First-principles data

YIn2Al2N5 in Cm, +1% uniaxial strain along [010] | CHGNet 0.3.0+D3(BJ) (machine-learned potential) | total energy per atom referenced to zero strain 0.374 meV/atom | σ (uniaxial, tension positive) 0.942 GPa
ordered MgS0.875Se0.125 in P3m1, +0.5% uniaxial strain along [1-100] | SevenNet-l3i5 (machine-learned potential) | total energy per atom referenced to zero strain 0.100 meV/atom | σ (uniaxial, tension positive) 0.273 GPa
Li4SrSe2I2 in P4/mmm, +2% uniaxial strain along [110], other dimensions held | PET-OMAD-S (machine-learned potential) | total energy per atom referenced to zero strain 1.557 meV/atom | σ (uniaxial, tension positive) 0.926 GPa
Ba2CaTi3O9 in Amm2, +1.5% biaxial strain in the (001) plane | MACE-MPA-0+D3(BJ) (machine-learned potential) | total energy per atom referenced to zero strain 5.831 meV/atom | ⟨σ∥⟩ (tension positive) 4.807 GPa